r2SCAN-D4/SMD//B3LYP-D4 run on the aqueous cleavage of the Si-N bond of Si(NHSiH3)(OH)2-NHSiH3 (a cluster model of silicon nitride) by water (helped by NH3), 3 further explicit waters, etchant at 1 mol/L, associative path (remark: this method missed its lab check; the change with temperature is unreliable; ωB97M-V's Si-N barriers are far below those from measured etch rates) finished: log10 of the Eyring rate per bond in s⁻¹ (80 °C, 1 mol/L of etchant) = 3.5